Computed values

Crystal; Case; Method; Remark; Result
InGaZnO4 (R3m) with Ge on 4% of the In sites (4.9×10²⁰ cm⁻³); crystal with Ga and Zn in separate layers, periodic array of neutral dopants, at the undoped r2SCAN lattice; r2SCAN; not checked against measurements; "⟨Δa/a⟩ expected on full cell relaxation -0.077 %; eigenstrain along the c axis 0.094 %; lattice strain ε⊥c for an unconstrained cell -0.163 %; lattice strain Δa/a0 normalised by the number of dopant atoms per unit volume -1.57 Å3; computed strain-induced band-gap shift (dopant lattice strain only) 0.005 eV"
InN (P63mc) with Si on 1.39% of the In sites (4.5×10²⁰ cm⁻³); periodic array of neutral dopants, at the undoped r2SCAN lattice; r2SCAN; not checked against measurements; "⟨Δa/a⟩ expected on full cell relaxation -0.201 %; eigenstrain along the c axis -0.155 %; lattice strain ε⊥c for an unconstrained cell -0.224 %; lattice strain Δa/a0 normalised by the number of dopant atoms per unit volume -4.51 Å3"